First-principles data

[PET-OMAD-S (machine-learned potential)] NbSSe, sheet, -0.75% biaxial strain in its plane: energy difference ΔE with respect to the unstrained lattice = 1.206 meV per atom, average in-plane stress σ_2D (+ tensile, − compressive) = -0.797 N/m
[Stillinger-Weber (force field)] ordered CdS0.5Se0.5 in No. 156, +1.5% [0001] uniaxial strain, lateral dimensions fixed: energy difference ΔE with respect to the unstrained lattice = 2.019 meV per atom, σ_uniaxial (tensile > 0) = 1.633 GPa
[PET-OMAD-S (machine-learned potential)] anti-NiAs-type niobium(III) nitride, under biaxial strain of -3% in the (11-20) plane, other dimensions fixed: energy difference ΔE with respect to the unstrained lattice = 43.80 meV per atom, mean in-plane stress (negative in compression) = -24.08 GPa
[SevenNet-0 (machine-learned potential)] As2Ga3P in No. 156, under biaxial strain of +1.5% in the (0001) plane: energy difference ΔE with respect to the unstrained lattice = 3.684 meV per atom, mean in-plane stress (negative in compression) = 1.708 GPa
[DFT (PBEsol)] ordered Ba0.5Sr0.5TiO3 in No. 107, under biaxial strain of +2% in the (100) plane: energy difference ΔE with respect to the unstrained lattice = 8.090 meV per atom, mean in-plane stress (negative in compression) = 5.266 GPa
[PET-MAD-S 1.6 (machine-learned potential)] cubic strontium titanium trioxide in No. 221, -1% [110] uniaxial strain: energy difference ΔE with respect to the unstrained lattice = 1.060 meV per atom, σ_uniaxial (tensile > 0) = -2.866 GPa
[DFT (PBEsol)] AuBi2Cu5Sn4 in No. 8, under biaxial strain of -0.75% in the (001) plane (remark: doubtful): energy difference ΔE with respect to the unstrained lattice = 1.270 meV per atom
[PET-OMAD-S (machine-learned potential)] Cr3Ge in No. 223, -1% [110] uniaxial strain: energy difference ΔE with respect to the unstrained lattice = 1.181 meV per atom, σ_uniaxial (tensile > 0) = -3.267 GPa
[PET-OMAD-S (machine-learned potential)] Al3In3N5P in No. 156, under biaxial strain of +2.4% in the (0001) plane, other dimensions fixed: energy difference ΔE with respect to the unstrained lattice = 12.70 meV per atom, mean in-plane stress (negative in compression) = 5.831 GPa
[MACE-MPA-0 (machine-learned potential)] ordered Si0.25Ge0.75O2 in No. 71, under biaxial strain of -3% in the (001) plane: energy difference ΔE with respect to the unstrained lattice = 36.89 meV per atom, mean in-plane stress (negative in compression) = -22.66 GPa
[DFT (PBE)] YSc2InN4 in R3m, -0.75% biaxial strain in the (0001) plane: energy difference ΔE with respect to the unstrained lattice = 1.910 meV per atom, mean in-plane stress (negative in compression) = -3.080 GPa
[SevenNet-0+D3(BJ) (machine-learned potential)] ordered Mg0.4Cd0.2Zn0.4O in No. 160, +1% [11-20] uniaxial strain: energy difference ΔE with respect to the unstrained lattice = 0.360 meV per atom, σ_uniaxial (tensile > 0) = 0.890 GPa
[PET-OMat-S (machine-learned potential)] AlGaNP in No. 156, +4.5% shear, axes [11-20] and [1-100]: energy difference ΔE with respect to the unstrained lattice = 6.397 meV per atom, shear stress σ_s = 2.937 GPa
[AM05] tungstia (WO3) in No. 221, under biaxial strain of +2% in the (001) plane: energy difference ΔE with respect to the unstrained lattice = 21.59 meV per atom, mean in-plane stress (negative in compression) = 12.30 GPa
[DFT (PBE)] chalcopyrite copper indium selenide in No. 122, -2% [001] uniaxial strain: energy difference ΔE with respect to the unstrained lattice = 1.110 meV per atom, σ_uniaxial (tensile > 0) = -0.694 GPa
[MACE-MPA-0 (machine-learned potential)] BaCo2LaO6 in No. 123, under biaxial strain of -2% in the (001) plane: energy difference ΔE with respect to the unstrained lattice = 4.223 meV per atom, mean in-plane stress (negative in compression) = -2.929 GPa
[GFN1-xTB (tight binding)] ordered In0.6Al0.4P in No. 160, under biaxial strain of +2.4% in the (0001) plane: energy difference ΔE with respect to the unstrained lattice = 10.54 meV per atom, mean in-plane stress (negative in compression) = 2.838 GPa
[PET-MAD-S 1.6 (machine-learned potential)] SrIrCd4 in Pmma, +3% biaxial strain in the (001) plane, other dimensions held: energy difference ΔE with respect to the unstrained lattice = 14.20 meV per atom, mean in-plane stress (negative in compression) = 2.971 GPa
[PET-OMAD-S (machine-learned potential)] nickel monoselenide (NiSe), two-dimensional structure, +2% in-plane biaxial strain: energy difference ΔE with respect to the unstrained lattice = 1.894 meV per atom, average in-plane stress σ_2D (+ tensile, − compressive) = 0.437 N/m
[PBE+D3(BJ)] niobium oxydiiodide (NbOI2) in No. 5, -3% [001] uniaxial strain: energy difference ΔE with respect to the unstrained lattice = 6.922 meV per atom, σ_uniaxial (tensile > 0) = -2.809 GPa
[SevenNet-l3i5 (machine-learned potential)] Ge3Si3N8 in P-6, +2% biaxial strain in the (0001) plane, other dimensions held: energy difference ΔE with respect to the unstrained lattice = 13.18 meV per atom, mean in-plane stress (negative in compression) = 8.742 GPa
[DFT (LDA)] Ag2Cu3Se4 in No. 215, under biaxial strain of +1.6% in the (001) plane: energy difference ΔE with respect to the unstrained lattice = 1.282 meV per atom, mean in-plane stress (negative in compression) = 0.618 GPa
[PET-MAD-S 1.6 (machine-learned potential)] AgLaO7Ta2 in No. 119, -2% [110] uniaxial strain: energy difference ΔE with respect to the unstrained lattice = 2.917 meV per atom, σ_uniaxial (tensile > 0) = -2.983 GPa
[GFN1-xTB (tight binding)] Al3PAs2 in P3m1, +2.4% biaxial strain in the (0001) plane, other dimensions held: energy difference ΔE with respect to the unstrained lattice = 11.79 meV per atom, mean in-plane stress (negative in compression) = 3.410 GPa
[SevenNet-l3i5 (machine-learned potential)] ordered ScGa0.5Al0.5O3 in No. 187, +1.6% [0001] uniaxial strain: energy difference ΔE with respect to the unstrained lattice = 1.575 meV per atom, σ_uniaxial (tensile > 0) = 2.904 GPa
[DFT (LDA)] ordered AlTe0.5Se0.5 in No. 187, +3% shear, axes [11-20] and [0001] (remark: doubtful: it includes the strain energy of another functional's geometry): energy difference ΔE with respect to the unstrained lattice = 0.527 meV per atom
[DFT (PBE)] W3MoO12 in P4, -1.5% biaxial strain in the (001) plane: energy difference ΔE with respect to the unstrained lattice = 2.499 meV per atom, mean in-plane stress (negative in compression) = -2.001 GPa
[PET-OMat-S (machine-learned potential)] Al3IrRh2 in No. 12, under biaxial strain of -1.2% in the (001) plane: energy difference ΔE with respect to the unstrained lattice = 4.721 meV per atom, mean in-plane stress (negative in compression) = -4.777 GPa
[DFT (LDA)] MgO3Zn2 in No. 8, under biaxial strain of +1.5% in the (001) plane, other dimensions fixed (remark: doubtful): energy difference ΔE with respect to the unstrained lattice = 4.280 meV per atom
[DFT (PBEsol)] RuFe2Ni in P4/mmm, +3% uniaxial strain along [001] (remark: doubtful): energy difference ΔE with respect to the unstrained lattice = 6.145 meV per atom
[PET-OMat-S (machine-learned potential)] ordered Ge0.25Si0.75 in No. 160, +2.4% [0001] uniaxial strain, lateral dimensions fixed: energy difference ΔE with respect to the unstrained lattice = 6.263 meV per atom, σ_uniaxial (tensile > 0) = 3.899 GPa
[PET-OMat-S (machine-learned potential)] Nb2O10TaV in No. 38, under biaxial strain of -1% in the (100) plane: energy difference ΔE with respect to the unstrained lattice = 2.043 meV per atom, mean in-plane stress (negative in compression) = -1.985 GPa